First-principles data

r²SCAN+rVV10 predicts that a Hf atom occupying an In lattice site (Hf_In) in chalcopyrite copper indium ditelluride (1/8 substitution) (remark: doubtful: it includes the strain energy of another functional's geometry) has a substitutional energy of 0.53 eV.

PBEsol gives S substituting for Sb (site 5 of 6) in InGaSb2 (space group Pm) (1 in 12) (remark: doubtful) a substitutional energy of -0.53 eV.

r²SCAN+D3(BJ) gives a P atom occupying a S lattice site (P_S) (site 1 of 6) in TiZrHfS6 (space group P3m1) (1/24 substitution) a substitutional energy of 2.95 eV.

MACE-MPA-0 (machine-learned potential) predicts that a Cl atom occupying a B lattice site (Cl_B) in Ru6Hf2B (space group Fm-3m) (1/4 substitution) has a substitutional energy of 3.65 eV.

PBEsol predicts that Mn substituting for Hg in beta-HgS (space group F-43m) (1 in 16) has a substitutional energy of -0.52 eV.

PET-OMat-S (machine-learned potential) gives an Ag atom occupying a Pt lattice site (Ag_Pt) in PtTiBa (space group P4/nmm) (1/8 substitution) (remark: doubtful: it relaxed to a cell whose proportions differ from the given one's by over 8%) a substitutional energy of 2.42 eV.

vdW-DF-cx gives a Ta atom occupying a Sc lattice site (Ta_Sc) in In3Sc2La (space group P4/mmm) (1/8 substitution) (remark: doubtful: it includes the strain energy of another functional's geometry) a substitutional energy of 2.30 eV.

r2SCAN gives C substituting for N in Zr5Al3N (space group P63/mcm) (1 in 4) a substitutional energy of 2.00 eV.

PBEsol predicts that a Cu atom occupying a Mn lattice site (Cu_Mn) in AlCo4Mn2Ge (space group R-3m) (1/8 substitution) has a substitutional energy of 0.97 eV.

r2SCAN predicts that an Al atom occupying a Se lattice site (Al_Se) in BiSeO3Cl (space group P212121) (1/4 substitution) has a substitutional energy of -2.50 eV.

SevenNet-0+D3(BJ) (machine-learned potential) gives a P atom occupying an O lattice site (P_O) in La2C2N4O (space group C2/c) (1/6 substitution) a substitutional energy of 6.60 eV.

HSE06 predicts that B substituting for C (site 1 of 4) in Si8C7Ge (space group Amm2) (1 in 14) (remark: doubtful: it includes the strain energy of another functional's geometry) has a substitutional energy of 1.40 eV.

PBEsol gives a Zr atom occupying a Nb lattice site (Zr_Nb) in NiNb4As (space group P4/mcc) (1/16 substitution) a substitutional energy of -0.33 eV.

LDA gives Sc substituting for La in orthorhombic LaGaO3 (space group Pnma) (1 in 8) (remark: doubtful: it includes the strain energy of another functional's geometry) a substitutional energy of 1.06 eV.

PET-OMAD-S (machine-learned potential) predicts that an In atom occupying a Ge lattice site (In_Ge) in Sc4Ge2O (space group I4/mmm) (1/10 substitution) has a substitutional energy of 0.99 eV.

MACE-MPA-0 (machine-learned potential) predicts that In substituting for Sn (4-fold site) in Sr2Ag4GaSn3 (space group C222) (1 in 9) has a substitutional energy of 0.16 eV.

BEEF-vdW predicts that a La atom occupying a Ca lattice site (La_Ca) (next to 6 As and 6 Cu) in Ni2Cu2Ca3As4 (space group P-3m1) (1/9 substitution) (remark: doubtful: it includes the strain energy of another functional's geometry) has a substitutional energy of -0.50 eV.

r2SCAN predicts that Be substituting for Ge in β-Ge3N4 (space group P63/m) (1 in 18) has a substitutional energy of 1.38 eV.

HSE06 predicts that Pb substituting for Zn in ZnSnSb2 (space group I-42d) (1 in 10) (remark: doubtful) has a substitutional energy of 1.43 eV.

HSE06 predicts that a Se atom occupying a Cl lattice site (Se_Cl) in K4HClBr2 (space group P2/m) (1/4 substitution) has a substitutional energy of 3.19 eV.

r²SCAN+rVV10 predicts that a Zr atom occupying a Nb lattice site (Zr_Nb) in Mo4Nb (space group I4/m) (1/5 substitution) has a substitutional energy of 0.31 eV.

optB86b-vdW gives a Nb atom occupying a Hf lattice site (Nb_Hf) in NiTiHfSi2 (space group I-4m2) (1/5 substitution) (remark: doubtful: it includes the strain energy of another functional's geometry) a substitutional energy of 0.75 eV.

PET-OMat-S (machine-learned potential) predicts that a Ca atom occupying a Sr lattice site (Ca_Sr) (10-fold site) in AlSr3O4F (space group I4/mcm) (1/12 substitution) has a substitutional energy of 0.22 eV.

r2SCAN predicts that a Zn atom occupying an As lattice site (Zn_As) in PtLaAs (space group P63/mmc) (1/12 substitution) has a substitutional energy of 1.87 eV.

r2SCAN gives a Sc atom occupying a Ta lattice site (Sc_Ta) in MoTaZr2C4 (space group P1) (1/4 substitution) a substitutional energy of -0.48 eV.

r2SCAN predicts that an Al atom occupying a Ni lattice site (Al_Ni) (site 2 of 2) in Ni3CoSc4 (space group P4/mmm) (1/12 substitution) (remark: doubtful) has a substitutional energy of 0.25 eV.

LDA gives a Hg atom occupying a B lattice site (Hg_B) (site 1 of 2) in cadmium pyroborate (Cd2B2O5) (space group P-1) (1/8 substitution) (remark: doubtful: it includes the strain energy of another functional's geometry) a substitutional energy of 7.84 eV.

HSE06 gives a Pb atom occupying an Ir lattice site (Pb_Ir) in Ir3Ca5O12 (space group P-62m) (1/6 substitution) a substitutional energy of 0.15 eV.

PBEsol gives a Hg atom occupying an In lattice site (Hg_In) (site 1 of 3) in GaIn6As7 (space group I-4m2) (1/12 substitution) a substitutional energy of 1.09 eV.

r2SCAN predicts that an As atom occupying a Ge lattice site (As_Ge) (4-fold site) in GaPd4Y2Ge3 (space group C222) (1/9 substitution) has a substitutional energy of 0.01 eV.

PBEsol gives a Li atom occupying a Ni lattice site (Li_Ni) in Ni3Cs2S4 (space group P63/mmc) (1/12 substitution) a substitutional energy of -0.38 eV.

MACE-MPA-0 (machine-learned potential) gives a La atom occupying a Ca lattice site (La_Ca) in ZnCaBaSe3 (space group Cmcm) (1/6 substitution) a substitutional energy of -0.30 eV.